- rhombohedral TeSeO6 (R-3), +2.4% uniaxial strain parallel to [0001]: GW (G0W0@HSE06) theoretical band-gap energy 3.01 eV
- TaIrSn (F-43m): r2SCAN (remark: without LO-TO splitting) highest Γ-point phonon frequency 197 cm^-1
- orthorhombic Hf3Co3Ni3In2Ga (Imm2): LDA total magnetic moment per atom 0.00 μB per atom
- orthorhombic YSeI (Pmmn): rVV10 (remark: doubtful) conduction-band effective mass 0.65 mₑ
- tetragonal MgGa2SiN4 (I-42m): PET-OMAD-S (machine-learned potential) second-order elastic constant C44 142.2 GPa, Hill-averaged Poisson ratio 0.280, speed of sound (longitudinal, polycrystalline) 8.030 km s⁻¹, transverse sound velocity vt of the polycrystalline aggregate 4.437 km s⁻¹, ΘD (elastic) 661.8 K
- hexagonal HfAg5 (P-62m): r2SCAN E_form 0.05 eV atom⁻¹
- tetragonal Na2InPS4 (I-42m): PET-OMat-S (machine-learned potential) (remark: without LO-TO splitting) highest Γ-point phonon frequency 508 cm^-1
- CsCl-type PdIn, +1.5% uniaxial strain parallel to [111]: HSE06 theoretical band-gap energy 0.00 eV [experimental value: unstrained PdIn (B2, Pm-3m): band gap 0 eV (a metal, no gap)]
- cubic Mg2Rh6C (Fm-3m): PET-MAD-S 1.6 (machine-learned potential) Hill shear modulus 89.95 GPa, modulus of elasticity (Hill average) 234.8 GPa, second-order elastic constant C11 283.6 GPa, second-order elastic constant C12 159.5 GPa, second-order elastic constant C44 115.4 GPa, Hill-averaged Poisson ratio 0.305
- BaGeTe2 (R-3m): WC conduction-band effective mass 0.19 mₑ
- tetragonal LaCuSi (I-4m2): PBEsol resistivity ρ at 300 K 97.5 μΩ-cm
- monoclinic ScNi2B2 (C2/c): r2SCAN electronic density of states near the Fermi level (within about 0.2 eV) 0.507 states/eV per atom
- hexagonal LiAgSe (P63/mmc): PBEsol E_form -0.55 eV atom⁻¹
- orthorhombic Mn2SiSe4 (Cmmm): HISS total magnetic moment per atom 0.00 μB per atom
- MoNi4 (I4/m), +3% biaxial strain in the (001) plane: SevenNet-0 (machine-learned potential) lowest zone-centre optic mode frequency (negative when imaginary) 153.7 cm^-1
- orthorhombic Na2CdCl4 (Cmmm): r2SCAN density 2.848 g/cm^3, average distance from each atom to its closest neighbor 2.687 Å, lattice parameter along the a axis 7.972 Å, unit cell dimension b 11.23 Å, cell parameter along the c axis 3.908 Å, mean first-shell distance ⟨R⟩ for the Cl site 2.752 Å
- cubic Lu3SnC (Pm-3m), lattice fixed to that of Sc3SnC: r2SCAN λe-ph 0.231, electron mean free path λ (300 K) 9.265 nm
- trigonal MgLaAg2Zn2 (P-3m1): PET-MAD-S 1.6 (machine-learned potential) lowest zone-centre optic mode frequency (negative when imaginary) 56.20 cm^-1
- Sn3VS7Te (P3m1): optB86b-vdW total magnetic moment per atom 0.10 μB per atom
- NbAsS (Immm), on the lattice of NbPS: HSE06 theoretical band-gap energy 0.00 eV
- tetragonal Au3Cu (P4/mmm): PBEsol (remark: doubtful) mean Fermi speed 10.09 10⁵ m/s
- EuSrSb2As2 (Pm): r2SCAN electronic density of states near the Fermi level (within about 0.2 eV) 0.565 states/eV per atom, maximum site-projected spin moment 6.445 μB
- tetragonal ordered InP0.2Sb0.8 (I-4): PET-OMat-S+D3(BJ) (machine-learned potential) (remark: without LO-TO splitting) highest Γ-point phonon frequency 294 cm^-1
- monoclinic In2GaAlP4 (Pm): PBEsol lowest zone-centre optic mode frequency (negative when imaginary) 51.96 cm^-1